{"compound": "RbCuO", "space_group": "I4/mmm", "method": "HSE", "ΔE_f [eV/atom]": -1.0}
{"compound": "RbHf2N3", "space_group": "I4/mmm", "method": "r²SCAN", "ΔE_f [eV/atom]": -1.5}